Task: estimate the r²SCAN result for the Sc_Al–V_N complex in w-aluminum nitride (in its lowest form at each charge) (remark: not checked against measurements).
Answer: ε(+/0) − Ev 3.04 eV, shift per unit pressure of the (+1/0) defect level measured from the valence band edge, ET − EV 0 meV/GPa and linear pressure coefficient of E_CBM − ε(+1/0) 42 meV/GPa

Q: What does PBEsol on r²SCAN geometries give for an extra Mo atom in amorphous Zn2SiO4 (mean over cells' lowest sites) (remark: not checked against measurements; a learned potential made the glass; charge or spin leaves the guest in some cells; an electronic state is unsure; this method may prefer other sites; inside a band)?
A: The ε(+/0) − Ev is 2.40 eV.

Q: What does r²SCAN with HSE06 band edges give for the point defect Gd_Ti in cubic STO (Pm-3m) (remark: the host's gap is unsure; the carriers probably lie mostly on the host's atoms; this method missed its lab check; 4f levels left out)?
A: The ε(+/-) − Ev is 0.57 eV and the Ec − ε(+/-) is 2.76 eV.

Task: estimate the HSE result for the point defect Al_Sb in stibnite antimony sulfide (on the 4c site with 5 S neighbours at a mean 2.70 Å) (remark: a charge may not be stable; a lower state may be missing).
Answer: ε(0/2-) − Ev 1.57 eV and Ec − ε(0/2-) 0.27 eV

Task: estimate the HSE result for Tc on Zn's site in wurtzite ZnO (P63mc) (in its lowest form at each charge) (remark: the spin is unsure; not checked against measurements).
Answer: ε(3+/2+) − Ev 1.28 eV, shift per unit pressure of the (+3/+2) defect level measured from the valence band edge, ET − EV -40 meV/GPa and linear pressure coefficient of E_CBM − ε(+3/+2) 56 meV/GPa

Q: What does DD-RSH-CAM give for the point defect Ca_Mg in magnesium aluminum oxide spinel (remark: the host's gap may be too wide)?
A: The ε(+/0) − Ev is 1.50 eV and the Ec − ε(+/0) is 7.74 eV.

Q: What does DD-RSH-CAM give for Ir on Ge's site in Ge4Se3S (P-1) (an ordered alloy, on the 2i site with 1 S + 2 Se neighbours at a mean 2.53 Å) (remark: spin-orbit coupling matters here, and is left out; less sure for a partly filled d or f shell; a charge may not be stable)?
A: The ε(+/0) − Ev is 0.66 eV, the Ec − ε(+/0) is 0.76 eV, the ε(0/-) − Ev is 0.80 eV, the Ec − ε(0/-) is 0.61 eV, the ε(-/2-) − Ev is 1.16 eV and the Ec − ε(-/2-) is 0.26 eV.

Q: What does r²SCAN give for the point defect C_O in hexagonal lanthana (P-3m1) (net spin 2 μB at charge +2 and 1 μB at charge +1) (remark: one charge is never the lowest (negative U); this method missed its lab check)?
A: The ε(2+/+) − Ev is 2.28 eV and the Ec − ε(2+/+) is 1.95 eV.

Task: estimate the DD-RSH-CAM result for the point defect Auᵢ in bixbyite dysprosia (remark: a lower state may be missing; spin-orbit coupling matters here, and is left out; the carriers may be the host's own; less sure for a partly filled d or f shell; the host's gap may be too wide; this method missed its lab check).
Answer: ε(+/-) − Ev 4.34 eV and Ec − ε(+/-) 2.38 eV

Q: What does r²SCAN give for the As_Si–Sb_Si complex in c-silicon (net spin 0 μB at charge +2 and 1 μB at charge +1) (remark: the pair isn't bound at some charges; this method missed its lab check)?
A: The ε(2+/+) − Ev is 0.46 eV and the Ec − ε(2+/+) is 0.31 eV.

Q: What does HSE06 on r²SCAN geometries give for a single interstitial Ni atom in a-InGaZnO₄ (mean over cells' lowest sites) (remark: not checked against measurements; a learned potential made the glass)?
A: The ε(3+/2+) − Ev is 0.66 eV.

Q: What does r²SCAN with HSE06 band edges give for interstitial Ar in InAl3P4 (P-43m) (an ordered alloy) (remark: the carriers may be the host's own; a lower state may be missing; the host's gap may be too narrow)?
A: The ε(2+/0) − Ev is 0.76 eV and the Ec − ε(2+/0) is 1.64 eV.

Task: estimate the DD-RSH-CAM result for Pd on Zn's site in Zn4SeS3 (P-43m) (an ordered alloy) (remark: less sure for a partly filled d or f shell).
Answer: ε(+/0) − Ev 0.63 eV, Ec − ε(+/0) 3.08 eV, ε(0/-) − Ev 1.85 eV, Ec − ε(0/-) 1.85 eV, ε(-/2-) − Ev 3.38 eV and Ec − ε(-/2-) 0.33 eV

Q: What does r²SCAN with HSE06 band edges give for the point defect Ba_Y in YAl₃N₄ (Cm) (an ordered alloy) (remark: the host's gap may be too narrow; this method missed its lab check)?
A: The ε(+/0) − Ev is 0.91 eV, the Ec − ε(+/0) is 2.80 eV, the ε(0/-) − Ev is 1.56 eV and the Ec − ε(0/-) is 2.15 eV.

Task: estimate the HSE result for the point defect Ca_Ga in GaAl₃P₄ (P-43m) (an ordered alloy) (remark: not converged with the cell's size; not checked against measurements).
Answer: ε(0/-) − Ev 0.37 eV and Ec − ε(0/-) 1.93 eV

Task: estimate the DD-RSH-CAM result for the point defect K_Si in silicon carbodiimide nitride (Si₂CN₄) (Aea2).
Answer: ε(3+/+) − Ev 1.91 eV, Ec − ε(3+/+) 5.55 eV, ε(-/2-) − Ev 3.02 eV, Ec − ε(-/2-) 4.43 eV, ε(2-/3-) − Ev 3.81 eV and Ec − ε(2-/3-) 3.65 eV

Q: What does DD-RSH-CAM give for the point defect Re_Y in rhombohedral yttrium oxyfluoride (remark: spin-orbit coupling matters here, and is left out; less sure for a partly filled d or f shell; a charge may not be stable; the host's gap may be too wide)?
A: The ε(2+/+) − Ev is 4.79 eV, the Ec − ε(2+/+) is 3.74 eV, the ε(+/0) − Ev is 4.99 eV and the Ec − ε(+/0) is 3.53 eV.

Q: What does r²SCAN give for the La_Al–Mg_Al complex in α-aluminum oxide (in its lowest form at each charge) (remark: not checked against measurements)?
A: The ε(0/-) − Ev is 0.93 eV, the shift per unit pressure of the (0/-1) defect level measured from the valence band edge, ET − EV is 5 meV/GPa and the linear pressure coefficient of E_CBM − ε(0/-1) is 44 meV/GPa.

Task: estimate the DD-RSH-CAM result for interstitial Ta in rhombohedral LaAlO3 (R-3c) (remark: a lower state may be missing; spin-orbit coupling matters here, and is left out; less sure for a partly filled d or f shell; r2SCAN misplaces the host's 4f levels; the host's gap may be too wide; this method missed its lab check).
Answer: ε(2+/+) − Ev 4.66 eV and Ec − ε(2+/+) 1.75 eV

Task: estimate the dielectric-dependent range-separated hybrid r²SCAN result for In on Se's site in free-standing monolayer 1T-PtSe2 (remark: an unsure charge correction; such values missed their lab check).
Answer: ε(-/2-) − Ev 2.65 eV, Ec − ε(-/2-) -0.17 eV and charge-state transition energy E(-1/-2) on the absolute vacuum scale -3.79 eV

Q: What does rev-vdW-DF2 give for As_Ga defect in a free-standing GaS monolayer (remark: such values missed their lab check)?
A: The ε(0/-) − Ev is 2.13 eV, the Ec − ε(0/-) is 0.30 eV, the charge-state transition energy E(0/-1) on the absolute vacuum scale is -4.32 eV, the ε(-/2-) − Ev is 2.70 eV, the Ec − ε(-/2-) is -0.27 eV and the charge-state transition energy E(-1/-2) on the absolute vacuum scale is -3.74 eV.

Q: What does G₀W₀@r²SCAN + r²SCAN relaxation energies give for the point defect K_Zr in monoclinic zirconium dioxide (remark: a charge may not be stable; the host's gap may be too narrow; the carriers probably lie mostly on the host's atoms; not converged with the cell's size; not checked against measurements)?
A: The ε(+/0) − Ev is 1.61 eV.

Task: estimate the HSEsol result for the F_O–Sc_Hf complex in monoclinic hafnia (P2₁/c) (in its lowest form at each charge) (remark: not checked against measurements).
Answer: ε(+/0) − Ev 0.18 eV, shift per unit pressure of the (+1/0) defect level measured from the valence band edge, ET − EV 5 meV/GPa and linear pressure coefficient of E_CBM − ε(+1/0) 7 meV/GPa

Task: estimate the HISS result for the C_Si–Ti_Si complex in beta-silicon nitride (P6₃/m) (net spin 1 μB at charge -1 and 0 μB at charge -2, in a metastable form at charge -2) (remark: it has rearranged away from the named sites; this method missed its lab check).
Answer: ε(-/2-) − Ev 5.22 eV and Ec − ε(-/2-) 1.40 eV

Task: estimate the HSE result for the B_Si–Cᵢ complex in 4H-silicon carbide (in its lowest form at each charge) (remark: its two charges lie on unlike sites or axes; not checked against measurements).
Answer: ε(+/0) − Ev 1.74 eV, shift per unit pressure of the (+1/0) defect level measured from the valence band edge, ET − EV 4 meV/GPa and linear pressure coefficient of E_CBM − ε(+1/0) -2 meV/GPa

Q: What does r²SCAN give for the Be_B–V_N complex in boron nitride (BN) (F-43m) (in its lowest form at each charge) (remark: not checked against measurements)?
A: The ε(+/0) − Ev is 0.64 eV, the shift per unit pressure of the (+1/0) defect level measured from the valence band edge, ET − EV is -18 meV/GPa and the linear pressure coefficient of E_CBM − ε(+1/0) is 22 meV/GPa.

Task: estimate the r²SCAN with HSE06 band edges result for the point defect Cu_Nb in B-niobium(V) oxide (remark: less sure for a partly filled d or f shell; the host's gap is unsure; this method missed its lab check).
Answer: ε(3+/+) − Ev 0.92 eV, Ec − ε(3+/+) 3.14 eV, ε(+/2-) − Ev 1.56 eV, Ec − ε(+/2-) 2.50 eV, ε(2-/3-) − Ev 2.24 eV and Ec − ε(2-/3-) 1.82 eV

Q: What does r²SCAN+rVV10 give for Li adatom on freestanding monolayer 1T-HfS₂ (remark: a shallow level, mostly set by the cell's size; depends on the cell's size; such values missed their lab check)?
A: The ε(+/0) − Ev is 1.40 eV, the Ec − ε(+/0) is 0.23 eV and the charge-state transition energy E(+1/0) on the absolute vacuum scale is -5.31 eV.

Task: estimate the r²SCAN+rVV10 with HSE06 band edges result for the point defect Bi_Sb in orthorhombic antimony triselenide (Pnma) (on the 4c site with 6 Se neighbours at a mean 2.95 Å) (remark: spin-orbit coupling matters here, and is left out; a charge may not be stable).
Answer: ε(2+/0) − Ev 0.12 eV and Ec − ε(2+/0) 1.30 eV

Q: What does DD-RSH-CAM give for the point defect Cu_Hf in HZO (HfZrO₄) (Cmmm) (remark: not converged with the cell's size; less sure for a partly filled d or f shell; the carriers may be the host's own; a charge may not be stable; this method missed its lab check)?
A: The ε(+/0) − Ev is 1.57 eV and the Ec − ε(+/0) is 4.95 eV.

Task: estimate the HSE06 on r²SCAN geometries result for a single interstitial Ru atom in a-WO₃ (mean over cells' lowest sites) (remark: not checked against measurements; a learned potential made the glass; charge or spin leaves the guest in some cells; an electronic state is unsure; this method may prefer other sites; inside a band).
Answer: ε(+/0) − Ev 3.93 eV

Q: What does HSE give for the C_Ge–N_Ge complex in diamond-cubic germanium (Fd-3m) (in its lowest form at each charge)?
A: The ε(-/2-) − Ev is 0.46 eV, the shift per unit pressure of the (-1/-2) defect level measured from the valence band edge, ET − EV is 156 meV/GPa and the linear pressure coefficient of E_CBM − ε(-1/-2) is -104 meV/GPa.